Calculated properties

diamond cubic Si (Fd-3m), Au on Si's site next to Se on Si's site, charge +2, spin 1/2, about Cs symmetry, nucleus: Si with 4 Si at 2.35 to 2.36 Å, 3.76 Å from the atom with the most spin, mean of 2 alike by r2SCAN on HSE06 geometries → Voronoi spin population of the atom 0.033 electrons